r2SCAN+U gives AgMnAuO4 (space group Imma) a largest sphere-integrated spin magnetisation of 2.58 Bohr magnetons, an avg. spin splitting (VBM − 1 eV to VBM) of 0.045 eV and a splitting between spin-up and spin-down bands averaged over the bottom 1 eV of empty states of 0.052 eV.